Simulation summary

Formula & Space group & Functional & Remark & Formation energy [eV per atom] & experimental value \\
\hline
rhombohedral NaN$_3$ & - & DFT (r2SCAN) & doubtful: it includes the strain energy of another functional's geometry & -0.1 & formation enthalpy 21.71 kJ/mol (298 K) \\
Li$_2$InGaTe$_4$ & I$\bar{4}$ & DFT (LDA) & - & -0.6 & - \\
SnGe$_4$C & I$\bar{4}$m2 & LAK & doubtful: it includes the strain energy of another functional's geometry & 0.6 & - \\
HfTa$_3$C$_4$ & P4/mmm & PET-MAD-S 1.6 (machine-learned potential) & - & -0.8 & - \\
IrAg & P$\bar{6}$m2 & DFT (PBE) & - & 0.4 & - \\
Ta3WC2 & P3m1 & DFT (r2SCAN) & - & -0.6 & - \\
Heusler YCu$_2$In & Fm$\bar{3}$m & DFT (PBEsol) & - & -0.4 & - \\
L12 LaPd$_3$ & - & DFT (LDA) & - & -0.8 & - \\